Calculations on CoNi3GeSi3 (Pm) with GFN1-xTB (tight binding) (remark: doubtful: it relaxed to a cell whose proportions differ from the given one's by over 8%) yield a Hill-averaged shear modulus G_H of 42.73 GPa and a modulus of elasticity (Hill average) of 113.1 GPa.

With GGA-PBEsol, we obtain for SnSiO4 (Cmmm) (+0.5% (010) biaxial strain) (remark: without LO-TO splitting) a top zone-centre optical mode of 816 cm⁻¹.